Simulation summary

The band of the bend of OH bonded to Si (mixed with the Si-O stretch of OH bonded to Si; the higher in wavenumber of 2 such; one mode per cell) at the reacting site before the step O-HfCl3* + N2H4 → O-HfCl2(NHNH2)* + HCl (earlier: HfCl4 binds at O-H and loses Cl as HCl) on hydroxylated α-cristobalite SiO₂(101) (single silanols, 4.9 OH/nm²) (cell area 1.6 nm²) was studied in r2SCAN+rVV10 (remark: not checked against measurements), where its infrared intensity (per cell, field normal to the surface) equals 52 km/mol.